With hybrid DFT (HSE06), we obtain for Zn27O26Se [F-43m] a formation energy of -1.48 eV per atom.
Calculations on GdBiS₃ [Pnma] with DFT (r2SCAN) yield a formation energy of -1.36 eV per atom.
With DFT (r2SCAN), we obtain for MnCo₃Ge₂ [P3̄m1] a density of 8.90 g/cm³, an energy above competing phases of 52 meV/atom, a cohesive energy of 4.34 eV/atom and a states at Fermi level of 0.32 per eV per atom.
Calculations on Bi₂GeTe₄ [R3̄m] with vdW-DF-cx yield a density of 7.50 g/cm³ and an energy above competing phases of 4 meV/atom. Experimentally, it has a density of 7.54 g/cm³ (hexagonal).
With DFT (r2SCAN), we obtain for the (100) surface of HfZr4N [C2/c] (remark: on (100), next to Hf and Zr) an energy of H2's fragments side by side in r2SCAN of -2.30 eV.
With DFT (r2SCAN), we obtain for PaVO₅ [Pbcm] a volume of 13.4 Å³ per atom.
With G₀W₀@r²SCAN, we obtain for Sb₃AsTe₆ [R3m] a calculated band gap by G0W0 of 0.41 eV.
Calculations on stannite-type Cu₂HgSnS₄ (face: (0 0 1)) with a learned potential, on slabs that it relaxed and DFT didn't yield a mean surface energy of the equilibrium shape, from slabs that a learned potential relaxed and DFT didn't of 0.54 J/m², a share of the equilibrium shape on its main form of face, from slabs that a learned potential relaxed and DFT didn't of 46 %, a flatness of the equilibrium shape, from slabs that a learned potential relaxed and DFT didn't of 1.42, an elongation of the equilibrium shape, from slabs that a learned potential relaxed and DFT didn't of 1, a sphericity of the equilibrium shape, from slabs that a learned potential relaxed and DFT didn't of 0.91 and a share of the equilibrium shape on {001}, from slabs that a learned potential relaxed and DFT didn't of 30.6 %.
With r²SCAN+rVV10, we obtain for Cu₂ZnSiTe₂Se₂ [C2] a volume of 23.5 Å³ per atom.
With DFT (r2SCAN), we obtain for interstitial Si (Siᵢ) in Hf₃C₂O [C2/m] a binding energy of one added Si atom of -4.03 eV, a volume that one added Si atom takes up of 21.5 Å³ and a change of the cell's net moment with one Si atom added of 0.00 μB.
Calculations on ZrGe [Pnma] with DFT (r2SCAN) yield a shear modulus of 76 GPa and a Young's modulus of 191 GPa.
With RPBE, we obtain for a (310)-oriented Ba₄Bi₃ surface [I4̄3d] (remark: relaxed again to a volume 8% larger than its try's) an adsorption energy of N by RPBE of 0.61 eV.